According to r²SCAN, Zr2PdPtGe2 [Pmc21] has an average volume per atom of 17.1 Å3/atom.